DFT results

TaSe₂H [R3m, #160]; SCAN+rVV10; hole eff. mass (directional harmonic avg.) 0.952 m0
AuRbSeS [Pmc2₁, #26]; DFT-r2SCAN (remark: doubtful); hole eff. mass (directional harmonic avg.) 4.135 m0
Sr₃S₂Te [P3̄m1, #164]; MVS; hole eff. mass (directional harmonic avg.) 0.571 m0
InTlF₂ [Imma, #74]; LMBJ; hole eff. mass (directional harmonic avg.) 0.844 m0
RbAlSi [P-6m2]; DFT-r2SCAN (remark: doubtful); hole eff. mass (directional harmonic avg.) 0.268 m0
FeCsF₆ [R3̄m, #166]; r2SCAN+rVV10; hole eff. mass (directional harmonic avg.) 4.806 m0; maximum local spin moment 2.406 Bohr magnetons
Pb₂SrTe₃ [P3̄m1, #164]; rev-vdW-DF2; hole eff. mass (directional harmonic avg.) 0.197 m0; arithmetic mean of the Voigt and Reuss shear moduli 23.10 GPa; E_VRH 57.82 GPa; elastic stiffness coefficient c11 67.71 GPa; elastic stiffness coefficient c12 18.20 GPa
CdAl2Se3Te [P1]; DFT-PBEsol (remark: doubtful); hole eff. mass (directional harmonic avg.) 0.381 m0
RbTlO2 [R-3m], on the lattice of RbLaO2; LAK (remark: doubtful); hole eff. mass (directional harmonic avg.) 1.586 m0
HgMgO₂ [R3̄m, #166]; DFT-PBEsol; hole eff. mass (directional harmonic avg.) 1.297 m0; arithmetic mean of the Voigt and Reuss shear moduli 29.36 GPa; E_VRH 80.45 GPa; elastic stiffness coefficient c11 144.0 GPa; elastic stiffness coefficient c12 48.33 GPa
ZnCd₂BeSe₄ [R3m, #160]; SOGGA; hole eff. mass (directional harmonic avg.) 0.253 m0
Ga₄InSb₃Te₃ [Pmm2, #25]; DFT-r2SCAN; hole eff. mass (directional harmonic avg.) 0.436 m0; maximum phonon frequency at Γ (simulation cell) 227.8 cm-1; mixing enthalpy with respect to Pmm2 Ga₅Sb₃Te₃ and Pmm2 In₅Sb₃Te₃ 14.34 meV atom⁻¹
Lu₄S₄TeSe [C2/m, #12]; r2SCAN+SOC (remark: doubtful); hole eff. mass (directional harmonic avg.) 0.397 m0
GaPOS₃ [P1, #1]; DFT (LDA) (remark: doubtful); hole eff. mass (directional harmonic avg.) 1.014 m0
Ba3Sr3P3ICl2 [Cm]; DFT-PBEsol (remark: doubtful: two programs disagree under PBEsol); hole eff. mass (directional harmonic avg.) 1.968 m0
Mg₃Sr₂AsP₇ [Cm, #8]; DFT-PBEsol; hole eff. mass (directional harmonic avg.) 0.553 m0; arithmetic mean of the Voigt and Reuss shear moduli 35.18 GPa; E_VRH 87.61 GPa; maximum phonon frequency at Γ (simulation cell) 484.2 cm-1; mixing enthalpy with respect to Cm Sr₅AsP₇ and Cm Mg₅AsP₇ 11.56 meV atom⁻¹; Poisson's ratio (Voigt–Reuss–Hill average) 0.245
SnPb₂I₆ [C2/m, #12]; LDA (VWN); hole eff. mass (directional harmonic avg.) 1.264 m0
SrSnS2 [Cm]; mBJ; hole eff. mass (directional harmonic avg.) 0.192 m0
Zn₂K₂RbCsO₄ [Amm2, #38]; DFT-PBEsol (remark: doubtful); hole eff. mass (directional harmonic avg.) 1.522 m0
Ca₄NBiTe [Cmcm, #63]; DFT-PBEsol; hole eff. mass (directional harmonic avg.) 0.216 m0; arithmetic mean of the Voigt and Reuss shear moduli 30.24 GPa; E_VRH 74.90 GPa; Poisson's ratio (Voigt–Reuss–Hill average) 0.238; polycrystalline P-wave velocity 4.326 km s⁻¹
Fr2RbBiH6 [Fm-3m]; DFT-PBEsol; hole eff. mass (directional harmonic avg.) 0.880 m0; arithmetic mean of the Voigt and Reuss shear moduli 8.56 GPa; E_VRH 21.71 GPa; elastic stiffness coefficient c11 35.27 GPa; elastic stiffness coefficient c12 5.83 GPa; elastic stiffness coefficient c44 5.85 GPa
InSc₂YN₄ [P4̄2m, #111]; DFT-r2SCAN; hole eff. mass (directional harmonic avg.) 2.779 m0; maximum phonon frequency at Γ (simulation cell) 608.2 cm-1; mixing enthalpy with respect to P4̄3m YSc₃N₄ and P4̄3m YIn₃N₄ -2.374 meV atom⁻¹
GaAlCu₂Te₄ [I4̄, #82]; DFT-PBEsol; hole eff. mass (directional harmonic avg.) 0.191 m0; arithmetic mean of the Voigt and Reuss shear moduli 25.91 GPa; E_VRH 67.52 GPa; maximum phonon frequency at Γ (simulation cell) 301.8 cm-1; mixing enthalpy with respect to I4̄2d CuAlTe₂ and I4̄2d CuGaTe₂ 0.752 meV atom⁻¹; Poisson's ratio (Voigt–Reuss–Hill average) 0.303
Al₃NP₂ [P4̄m2, #115]; DFT-PBEsol (remark: doubtful); hole eff. mass (directional harmonic avg.) 0.347 m0